perovskite CaTiO3 with 1 La for Ca and 1 Sc for Ti in 8 formula units, one quasi-random cell, stress-free, space group P1, pseudocubic axes a ≤ b ≤ c by GGA-PBEsol (remark: not checked against measurements; the perovskite cell's tilts and polarity may come from its cation order; functionals disagree on how polar it is; includes local shifts around the defects) -> avg. Ti polar shift ∥ a 0.010 Å, average b-axis polar displacement of titanium atoms 0.052 Å, mean Ti polar displacement along the c axis 0.023 Å